Formula & Case & Method & Remark & Result \\
\hline
Gd:Hf₀.₂₅Zr₀.₇₅O₂ in the antipolar Pbca phase, 6.25 cation% Gd, with compensating V_O on 1.56% of O sites & stress-free, one quasi-random Zr23Hf7Gd2O63 cell & r2SCAN+rVV10 & - & volume per cation site 33.92 Å³ \\
aqueous oxidation of the Si-H bond of Si-H on the dimer of a nine-atom cage cut from Si(100) and capped with H (a cluster model of silicon) by ClO⁻ & 3 further explicit waters, etchant at 1 mol/L, multistep oxidation & ωB97M-V/SMD//B3LYP-D4 & this method missed its lab check; only the oxidant's O transfer was searched, and its Cl transfer may be much faster & gas-phase electronic part of the Gibbs energy barrier at 25 °C -52.2 kJ/mol; continuum solvation part of the Gibbs energy barrier at 25 °C 80.2 kJ/mol; zero-point part of the Gibbs energy barrier at 25 °C 3.3 kJ/mol; thermal enthalpy part of the Gibbs energy barrier at 25 °C 0.5 kJ/mol; entropic (-TΔS) part of the Gibbs energy barrier at 25 °C 57.7 kJ/mol \\
amorphous indium gallium zinc oxide with an atomic ratio of In:Ga:Zn = 2:2:1 & O atom (neighbours Ga at 1.81 Å (which has 4 O), Zn at 2.00 Å (5 O), In at 2.15 Å (6 O), In at 2.51 Å (6 O)), defect-free, quenched sample 8, 1 eV broadening, energy scale calibrated to ZnO's measured peak & r2SCAN with half a core hole & such values missed their lab check; a learned potential made the glass & onset of the O K-edge absorption (where the cross-section reaches 0.25 Mb) 531.97 eV; centroid of the O K-edge absorption (over 528 to 548 eV) 539.07 eV; peak energy of the O K-edge absorption (1st of 3 peaks) 534.4 eV; peak energy of the O K-edge absorption (2nd of 3 peaks) 538.3 eV; peak energy of the O K-edge absorption (3rd of 3 peaks) 541.9 eV \\
amorphous In-Zn-O with In:Zn = 2:1 & O atom (bonded to 1 In and 3 Zn; 2.57 Å from the defect) at interstitial H (charge +1; as a hydroxyl; nearest metals Zn at 2.4 Å, Zn at 2.6 Å, In at 2.7 Å, In at 2.9 Å and In at 2.9 Å) & r²SCAN & not checked against measurements; a learned potential made the glass; without the cell's charged background, about 0.2 eV higher per unit of positive charge; with the core hole its sign may differ & initial-state O 1s binding-energy shift (relative to its element's mean in the defect-free film) 0.58 eV; initial-state O 1s binding-energy shift (relative to the same atom without the defect) 0.07 eV \\
the reaction CH3OH* → CH3O* + H* on Ru(0001) precovered with 1.3 dmbd per nm² & 1.59 nm² cell, dmbd: 2,3-dimethylbutadiene & r2SCAN+rVV10//rev-vdW-DF2 & not checked against measurements & reaction energy (each species adsorbed separately) -0.71 eV \\
P21/c monoclinic phase of ZrO₂ with Ga dopants on 9.38% of cation sites and V co-dopants on 9.38% & stress-free, one quasi-random Zr26Ga3V3O64 cell & r2SCAN+rVV10 & not checked against measurements & mean optical permittivity 5.06 \\
near-interface O interstitial in HfO₂/Si(001) & 0.7 Å into the Si from interface 1, the upper (001) face of Si against HfO2, bonded to 2 Hf + 1 Si at charge 0, bonded to 3 Hf at charge -2 & HSE06 & one site in one model; a metastable level; includes a wider rearrangement of the stack; its rebonding leaves an atom further out short of a bond; not converged with the cell's size; its depth differs with its charge; this method missed its lab check & transition level above valence band of Si (-1/-2) 0.45 eV; transition level below conduction band of Si (-1/-2) 0.68 eV; transition level above valence band of amorphous HfO2 (-1/-2) 2.66 eV; transition level below conduction band of amorphous HfO2 (-1/-2) 2.89 eV \\
sellaite (magnesium difluoride) & point defect Auᵢ & DD-RSH-CAM & a further charge may be stable; a lower state may be missing; this method missed its lab check & lowest stable charge -1 e \\